WCl5 adsorbed on bare Rh(111) (coverage 1.01 per nm², intact) was studied in vdW-DF2 (remark: the clean slab may have lower forms; at best metastable, as a reacted form is lower in r2SCAN+rVV10), where its shortest W_ads–Rh_surf bond distance equals 2.57 Å. Within PBEsol ΔSCF on r2SCAN geometries, a Ba dopant on a Hf site (Ba<sub>Hf</sub>) in m-HfO<sub>2</sub> (charge -2, atom: Hf with 7 O at 2.01 to 2.36 Å, 3.4 Å from the defect) (remark: such values missed their lab check, which had only other elements; the frozen core may make Hf's shifts 10 to 20% too large) is found to have a binding-energy shift of the Hf 4f photoemission peak from its position in the defect-free material of -0.62 eV. Within r2SCAN+rVV10, SiCl4 adsorbed on bare Nb(110) (coverage 0.81 per nm², intact) (remark: this method missed its lab check; at best metastable, as a reacted form is lower in r2SCAN+rVV10) is found to have an adsorption energy, negative when adsorption is favourable of -0.56 eV. Within r2SCAN-D4//ωB97X-D3(BJ), the gas-phase dissociative electron attachment e⁻ + WF4Cl → WF4⁻ + Cl (remark: not checked against measurements) is found to have a thermochemical threshold at 0 K of 1.58 eV. An O atom (bonded to 1 In, 1 Ga and 1 Zn; 3.92 Å from the defect) at an O vacancy (charge 0; the missing O was bonded to 2 In and 2 Zn; nearest metals Zn at 1.5 Å, Zn at 1.9 Å, In at 1.9 Å, In at 2.4 Å and Ga at 3.5 Å) in a-InGaZnO<sub>4</sub> (cooling rate 270 K/ps) was studied in r2SCAN (remark: such values missed their lab check; a learned potential made the glass; the sign means little, as η is near 1), where its C_Q(¹⁷O) equals -5.01 MHz and its asymmetry parameter η of the electric field gradient tensor equals 0.96. Zr on Ge's site at the intrinsic stacking fault on (111) in Ge (space group Fd-3m) (charge state 0) was studied in r2SCAN (VASP), where its relaxation volume Ω<sub>rel</sub> in the bulk-like region distant from the fault equals 5.5 Å3. Within RPBE//r2SCAN+rVV10, the etch step (*N)2(*NH)Si(NH2) + FNO(g) → (*N)2(*NH)SiF + NH2(NO)(g) (FNO replacing NH2) on β-Si<sub>3</sub>N<sub>4</sub>(0001) surface with 6.0 NH<sub>2</sub> and 6.0 NH groups per nm² (surface unit cell of 1.50 nm²) (remark: r2SCAN+rVV10 missed its lab check on barriers; a lower path may exist) is found to have an E<sub>a</sub> from the adsorbed state of 1.13 eV, a relative energy of the transition state, with the separated reactants as zero of 1.10 eV and a reverse activation barrier relative to the adsorbed products of 2.65 eV. the reaction SiHOC(CH3)(CHC(CH3)(O))* → SiOC(CH3)(CHC(CH3)(O))* + H* on Si-terminated PtSi(011) (axes b < a < c) was studied in harmonic transition-state theory on RPBE//rev-vdW-DF2, where its lg(k<sub>fwd</sub>/s⁻¹) at 200 °C equals 8.9, its lg(k<sub>fwd</sub>/s⁻¹) at 300 °C equals 9.7, its lg(k<sub>fwd</sub>/s⁻¹) at 400 °C equals 10.3 and its log10 of the reverse rate coefficient in s⁻¹ per surface site at 300 °C, for unit coverages of the reacting species equals 6.9.